- C₇Si (P4̄3m): revTPSS (remark: doubtful: it includes the strain energy of another functional's geometry) enthalpy of mixing ΔH_mix with respect to pure Fd3̄m silicon and Fd3̄m carbon 397.4 meV per atom
- AlIn₂Sb₃ (Imm2): DFT-PBEsol G_VRH 23.35 GPa, polycrystalline Young's modulus (Hill) 59.98 GPa, Voigt-Reuss-Hill Poisson ratio ν_VRH 0.284, HV (empirical estimate) 3.526 GPa, longitudinal sound speed in the polycrystalline material 3.838 km s⁻¹